Q: What does RPBE on r²SCAN geometries give for Re_Ni in a-Ni55W45 (site average) (remark: not checked against measurements; a learned potential made the glass; only 1 site gave a value; sites were chosen for an easy hop of the host's atom)?
A: The migration barrier into a neighboring Ni vacancy is 0.38 eV.

Task: estimate the PBEsol on r²SCAN geometries result for Sn_Ni in a-Ni50Zr50 (site average) (remark: not checked against measurements; a learned potential made the glass; only 2 sites gave a value; sites were chosen for an easy hop of the host's atom).
Answer: migration barrier into a neighboring Ni vacancy 0.30 eV